First-principles data

formula & symmetry & system & method & result \\
\hline
GeSe2 & I-42d & - & TASK & orientationally averaged effective hole mass (harmonic average) 0.644 m_e \\
orthorhombic NaCuZrO3 & Cmcm, #63 & - & DFT (r2SCAN) & mean atomic volume 14.0 Å³ per atom \\
rhombohedral Pd2NiSi4 & R-3m, #166 & - & DFT (PBEsol) & calculated band gap 0.00 eV \\
tetragonal Ba2Pt3CuSn4 & P-4m2, #115 & uniaxial strain ε = +1.5% along [001] & AM05 & DOS near E_F (about ±0.2 eV) 0.509 states/eV per atom \\